Computed values

ZrPt$_2$S$_3$Se$_3$ (P3m1, No. 156) was studied in vdW-DF-C09, where its formation energy per atom equals -0.78 eV atom⁻¹.
Within DFT-LDA, 1T-vanadium ditelluride (P-3m1, No. 164) (+1.5% isotropic strain within the (0001) plane) is found to have a magnetic moment per atom of 0.06 Bohr magnetons per atom.